DFT results

Calculations on Cu2WS4 (space group P-42c) with DFT (r2SCAN) yield a volume of 23 Å³ per atom.